1. CdHg6Te7 (Cm), Bi-on-Te substitution (Bi_Te) (site 2 of 7), sublattice concentration 1/21: OFR2 (remark: doubtful: it includes the strain energy of another functional's geometry) substitution energy 1.29 eV
2. TaMoN (P4/nmm), Mn-on-Ta substitution (Mn_Ta), sublattice concentration 1/8: SevenNet-l3i5 (machine-learned potential) substitution energy 2.35 eV
3. InGaSeTe, Pb-on-In substitution (Pb_In) in a sheet, sublattice concentration 1/9: r2SCAN substitution energy 1.18 eV
4. In5GaP3As3 (Pm), Mg-on-In substitution (Mg_In) (site 2 of 5), sublattice concentration 1/10: PBEsol substitution energy 0.03 eV
5. WTi2VC4 (P-1), Cr-on-W substitution (Cr_W), sublattice concentration 1/4: r2SCAN substitution energy 0.24 eV
6. β-TeO3, Be-on-Te substitution (Be_Te), sublattice concentration 1/8: optB88-vdW (remark: doubtful: it includes the strain energy of another functional's geometry) substitution energy 3.68 eV
7. Ga3AlSeTe5 (Cm), N-on-Se substitution (N_Se), sublattice concentration 1/5: LDA (remark: doubtful: it includes the strain energy of another functional's geometry) substitution energy 1.77 eV
8. Ti4AuZnC2 (P-6m2), Si-on-C substitution (Si_C), sublattice concentration 1/8: r2SCAN substitution energy 3.56 eV
9. Bi2Ge3O9 (P63/m), Se substituting for Ge, 1 in 6: AM05 (remark: doubtful: it includes the strain energy of another functional's geometry) substitution energy 3.60 eV
10. L12 Pt3Sn (Pm-3m), Ge substituting for Pt, 1 in 24: r2SCAN+SOC (remark: doubtful: it includes the strain energy of another functional's geometry) substitution energy 1.81 eV
11. Mg2AuGa2 (C2/m), Li-on-Au substitution (Li_Au), sublattice concentration 1/6: PET-OMAD-S (machine-learned potential) substitution energy 0.83 eV
12. Y3Ag2Al7 (C2/m), Ga-on-Al substitution (Ga_Al) (6-fold site), sublattice concentration 1/21: PBEsol substitution energy -0.12 eV
13. ZrAuGaSn (Pmmm), Zn-on-Ga substitution (Zn_Ga), sublattice concentration 1/8: r2SCAN substitution energy -0.04 eV
14. Nb3AuN (R-3m), Al-on-Au substitution (Al_Au), sublattice concentration 1/7: PBEsol substitution energy 0.20 eV
15. C11b Cr2Al (I4/mmm), Zn substituting for Al, 1 in 9: MACE-MPA-0 (machine-learned potential) substitution energy 0.84 eV
16. Cu2HgI4 (P-42m), Al-on-Hg substitution (Al_Hg), sublattice concentration 1/4: LDA (remark: doubtful: it includes the strain energy of another functional's geometry) substitution energy -0.04 eV
17. CsCl-type RuSi (Pm-3m), Sc substituting for Ru, 1 in 16: r2SCAN-L (remark: doubtful: it includes the strain energy of another functional's geometry) substitution energy 1.88 eV
18. Ir2Si (Pnma), Li-on-Si substitution (Li_Si), sublattice concentration 1/8: PBEsol substitution energy 1.43 eV
19. CaPdAu (C2/m), Cd substituting for Au, 1 in 12: PBEsol substitution energy 0.43 eV
20. SrScPt2In (I-4m2), Hg-on-In substitution (Hg_In), sublattice concentration 1/5: BLYP (remark: doubtful: it includes the strain energy of another functional's geometry) substitution energy 0.06 eV
21. ScIn (P4/mmm), Zr-on-Sc substitution (Zr_Sc), sublattice concentration 1/16: r2SCAN substitution energy 0.30 eV
22. PtCoO2 (R-3m), Te substituting for Co, 1 in 7: PBEsol substitution energy 4.42 eV
23. In3Ga2AsSb4 (P1), Si-on-In substitution (Si_In) (next to 1 As and 3 Sb), sublattice concentration 1/9: HSE06 (remark: doubtful: it includes the strain energy of another functional's geometry) substitution energy 1.64 eV
24. Zr2TaNb3N6 (Pm), O-on-N substitution (O_N) (next to 3 Nb and 3 Zr), sublattice concentration 1/12: PBEsol (remark: doubtful: it relaxed to a cell whose proportions differ from the given one's by over 8%) substitution energy -1.15 eV